AsGaIn<sub>2</sub>Sb<sub>2</sub> in #119, In-site Pb (Pb<sub>In</sub>), site fraction 1/10 / r²SCAN (remark: doubtful) / substitution energy: 1.0 eV
Ag<sub>4</sub>Cu(110) slab in #123, 4.0 Å slab / HSE / work function: 4.2 eV
HfTa3C2As2 in P3m1 / GGA-PBEsol / density of states within about 0.2 eV of the Fermi level: 0.250 states/eV per atom / shear modulus (Hill average): 141.2 GPa / Young's modulus (Hill average): 349.9 GPa / elastic constant C11: 368.6 GPa / elastic constant C12: 121.5 GPa / elastic constant C13: 163.6 GPa
Bi<sub>4</sub>Ca<sub>2</sub>MgZn in #5, Zn-site Au (Au<sub>Zn</sub>), site fraction 1/4 / optPBE-vdW (remark: doubtful: it includes the strain energy of another functional's geometry) / substitution energy: -0.5 eV
Ni<sub>9</sub>SbSi<sub>2</sub> in #123, neutral Sb vacancy defect (v<sub>Sb</sub>), 48-atom cell, μ<sub>i</sub> = μ<sub>i</sub>(pure element) / r²SCAN / formation energy: 1.9 eV
laurionite-type BaClHO, neutral Cl vacancy defect (v<sub>Cl</sub>), calculated in a cell of 32 atoms / evGW0@r²SCAN / calculated widest gap near the Fermi level: 4.118 eV / calculated gap between filled and empty levels: 2.386 eV
FePd<sub>4</sub>(110) slab in #87, 8.6 Å slab / MEAM (force field) / surface energy: 2.0 J/m2
CeTiGe in P4/nmm, (001) surface, 15.5 Å film / GGA-PBEsol / mean distance to the nearest neighbour: 2.780 Å / distance between the film's outermost nuclei: 13.05 Å / shortest distance between two atoms: 2.677 Å